Calculated properties

According to r2SCAN+rVV10, C2/m In<sub>2</sub>Si<sub>2</sub>O<sub>7</sub>(110)/Fd-3m Si(111) has a work of separation of 2.34 J/m², a shortest distance across of 1.69 Å and an interface dipole of -0.412 eV.
According to r2SCAN+rVV10, Fm-3m CoSi<sub>2</sub>(111)/Fm-3m CaO(100) (remark: this method failed a lab check: work of separation) has a work of separation of 1.15 J/m².
At the r2SCAN+rVV10 level, Fm-3m K<sub>2</sub>S(110)/Fd-3m Si(110), fit 3 shows a work of separation of 0.941 J/m², a shortest distance across of 2.17 Å and an interface dipole of -2.90 eV.
At the r2SCAN+rVV10 with HSE06 band edges level, Fm-3m BaS(100) covered by Fm-3m Pd(100) (remark: this method failed a lab check: a barrier's change between two metals on one substrate) shows an electron barrier of 0.779 eV and a hole barrier of 2.29 eV.
At the r2SCAN+rVV10 level, P-3m1 ThCu<sub>2</sub>P<sub>2</sub>(0001)/R3m InSe(0001) shows a work of separation of 0.663 J/m², a shortest distance across of 2.52 Å and an interface dipole of 0.443 eV.
According to r2SCAN+rVV10, I4/mcm BaTe<sub>2</sub>(101)/F-43m LiAlGe(110) has a work of separation of 0.990 J/m², a shortest distance across of 2.64 Å and an interface dipole of 0.469 eV.
According to r2SCAN+rVV10, P-3m1 PtTe<sub>2</sub>(0001)/P6<sub>3</sub>/mmc Ta<sub>4</sub>AlC<sub>3</sub>(0001) has a work of separation of 2.14 J/m², a shortest distance across of 2.72 Å and a contact potential of -0.410 eV.
At the HSE06 with spin–orbit coupling level, Zn0.5Mg0.5S/GaP on GaP(110) (remark: this method failed a lab check: barrier for electrons) shows an electron barrier from the first layer into the second of -0.131 eV.